With SevenNet-0 (machine-learned potential), we obtain for ordered Ba<sub>0.25</sub>Sr<sub>0.75</sub>O in Pm-3m (+2% (001) biaxial strain, out-of-plane dimension fixed) an energy relative to the unstrained cell of 8.018 meV/atom and a mean in-plane stress, positive in tension of 3.197 GPa.
Calculations on BeSe<sub>3</sub>Te<sub>2</sub>Zn<sub>4</sub> in Imm2 (-0.5% [010] uniaxial strain) with DFT-r2SCAN yield an energy relative to the unstrained cell of 0.156 meV/atom and a uniaxial stress, positive in tension of -0.422 GPa.
Calculations on Br<sub>2</sub>CdClRb in P2<sub>1</sub>/m (biaxial ε<sub>∥</sub> = -0.75%, (001) plane) with DFT-r2SCAN yield an energy relative to the unstrained cell of 0.266 meV/atom and a mean in-plane stress, positive in tension of -0.181 GPa.
With GFN1-xTB (tight binding), we obtain for BGa<sub>3</sub>P<sub>4</sub> in P-4m2 (biaxial ε<sub>∥</sub> = +0.75%, (001) plane) an energy relative to the unstrained cell of 0.907 meV/atom and a mean in-plane stress, positive in tension of 0.964 GPa.
With DFT-r2SCAN, we obtain for ordered Zn<sub>2</sub>AsI<sub>0.5</sub>Br<sub>0.5</sub> in I-4 (biaxial ε<sub>∥</sub> = -0.8%, (100) plane) an energy relative to the unstrained cell of 0.542 meV/atom and a mean in-plane stress, positive in tension of -0.421 GPa.
Calculations on ordered Sr<sub>2</sub>Cd<sub>0.5</sub>Hg<sub>0.5</sub>As<sub>2</sub> in Cm (biaxial ε<sub>∥</sub> = -1%, (001) plane) with PET-OMat-S (machine-learned potential) yield an energy relative to the unstrained cell of 1.388 meV/atom and a mean in-plane stress, positive in tension of -0.765 GPa.
Calculations on 2H-S<sub>2</sub>W (-1.5% [1-100] uniaxial strain) with PET-OMAD-S+D3(BJ) (machine-learned potential) yield an energy relative to the unstrained cell of 2.949 meV/atom and a uniaxial stress, positive in tension of -3.815 GPa.
With TM, we obtain for half-Heusler GeIrNb (+1.5% [111] uniaxial strain) an energy relative to the unstrained cell of -0.169 meV/atom and a uniaxial stress, positive in tension of 3.101 GPa.
With DFT-PBEsol, we obtain for NaSr2AcTe2Se2 in P2/m (+3% uniaxial strain along [010]) an energy relative to the unstrained cell of 5.105 meV/atom and a uniaxial stress, positive in tension of 1.674 GPa.
Calculations on Cd3Zn4Se7 in R3m (+2% biaxial strain in the (0001) plane, other dimensions held) with r2SCAN+D4 yield an energy relative to the unstrained cell of 7.988 meV/atom and a mean in-plane stress, positive in tension of 2.453 GPa.
Calculations on ordered AlP<sub>0.5</sub>As<sub>0.5</sub> in P-4m2 (biaxial ε<sub>∥</sub> = -1%, (110) plane) with DFT-r2SCAN yield an energy relative to the unstrained cell of 1.795 meV/atom and a mean in-plane stress, positive in tension of -1.339 GPa.
With r2SCAN+rVV10, we obtain for LaPtSn in P-6m2 (biaxial ε<sub>∥</sub> = -3.6%, (11-20) plane) (remark: doubtful) an energy relative to the unstrained cell of 22.79 meV/atom.
With DFT-r2SCAN, we obtain for ordered Si<sub>1.5</sub>Ge<sub>0.5</sub>C in I-4m2 (biaxial ε<sub>∥</sub> = +3%, (100) plane) (remark: doubtful) an energy relative to the unstrained cell of 20.56 meV/atom.
With PET-OMat-S (machine-learned potential), we obtain for Mg2GaPN4 in Pmn21 (+1.6% biaxial strain in the (001) plane) an energy relative to the unstrained cell of 5.715 meV/atom and a mean in-plane stress, positive in tension of 4.909 GPa.
With GFN1-xTB (tight binding), we obtain for ordered W<sub>0.5</sub>Mo<sub>0.5</sub>S<sub>2</sub> in P-6m2 (-3% uniaxial deformation along [11-20], cell otherwise fixed) (remark: doubtful: it relaxed to a cell whose proportions differ from the given one's by over 8%) an energy relative to the unstrained cell of 9.316 meV/atom and a uniaxial stress, positive in tension of -6.013 GPa.
With PBEsol+U, we obtain for chalcopyrite As<sub>2</sub>SnZn (-2.4% uniaxial deformation along [001], cell otherwise fixed) an energy relative to the unstrained cell of 4.211 meV/atom and a uniaxial stress, positive in tension of -2.280 GPa.
With rVV10, we obtain for As<sub>2</sub>Se<sub>3</sub> in C2/m (+3% uniaxial deformation along [100], cell otherwise fixed) an energy relative to the unstrained cell of 2.649 meV/atom and a uniaxial stress, positive in tension of 1.014 GPa.
With CHGNet 0.3.0+D3(BJ) (machine-learned potential), we obtain for NOTa in C2/m (biaxial ε<sub>∥</sub> = -1.6%, (001) plane) an energy relative to the unstrained cell of 7.635 meV/atom and a mean in-plane stress, positive in tension of -5.815 GPa.
Calculations on chalcopyrite AgInS<sub>2</sub> (-4.5% (001) biaxial strain, out-of-plane dimension fixed) with DFT (LDA) yield an energy relative to the unstrained cell of 48.23 meV/atom and a mean in-plane stress, positive in tension of -8.126 GPa.
With HISS+SOC, we obtain for CdPb<sub>3</sub>Te<sub>4</sub> in Pmmm (biaxial ε<sub>∥</sub> = +1%, (001) plane) an energy relative to the unstrained cell of 1.664 meV/atom and a mean in-plane stress, positive in tension of 0.815 GPa.
Calculations on B3 MgSe (biaxial ε<sub>∥</sub> = -1.2%, (111) plane) with DFT-PBEsol yield an energy relative to the unstrained cell of 2.004 meV/atom and a mean in-plane stress, positive in tension of -1.009 GPa.
With AM05, we obtain for ordered W<sub>0.5</sub>Mo<sub>0.5</sub>O<sub>3</sub> in R3m (-1% [0001] uniaxial strain) an energy relative to the unstrained cell of 0.719 meV/atom and a uniaxial stress, positive in tension of -1.453 GPa.
Calculations on Cu<sub>4</sub>Sn in I4/m (biaxial ε<sub>∥</sub> = -1.6%, (001) plane) with PET-MAD-S 1.6 (machine-learned potential) yield an energy relative to the unstrained cell of 2.255 meV/atom and a mean in-plane stress, positive in tension of -2.029 GPa.
With rMS-RPBEl, we obtain for ordered In<sub>0.5</sub>Al<sub>0.5</sub>P<sub>0.5</sub>As<sub>0.5</sub> in Pmm2 (-1.5% [001] uniaxial strain) an energy relative to the unstrained cell of 1.332 meV/atom and a uniaxial stress, positive in tension of -0.987 GPa.